ZrO2-TiO2 glass (molar ratio 70:30)
functional: r²SCAN+rVV10
remark: a learned potential made the glass
density: 5.095 g/cm³
Young's modulus: 144.249 GPa
mean coordination of the cations: 6.350
mean bond length: 2.084 Å
formation energy: -3.558 eV/atom

Si0.4286N0.5714 glass, Tl-on-Si substitution
functional: HSE06
remark: this method failed its lab check in oxides; a learned potential made the glass; the carrier often lies away from the defect
standard deviation over sites of the transition level above valence band (0/-1): 0.13 eV